Computed values

1. gas-phase dissociation acnac → CH3C(O)CHC(CH3)NCH2 + H, parent molecule: the neutral radical of the 4-methylamino-3-penten-2-onato ligand: ωB97M-V//ωB97X-D3(BJ) (remark: not checked against measurements) bond dissociation energy D_0 1.93 eV